Computed values

- zinc-blende GaAs in F-43m, O on As's site next to a vacancy of Ga, charge -2, atom: As with 3 Ga at 2.41 to 2.42 Å, 2.2 Å from the defect: r2SCAN ΔSCF (remark: such values missed their lab check; one k-point can split like atoms by about 0.3 eV) core-level As 3d binding-energy shift (relative to the perfect crystal) -1.16 eV, initial-state part of the As 3d shift (relative to the perfect crystal) -1.16 eV, final-state (screening) part of the As 3d shift (relative to the perfect crystal) 0.00 eV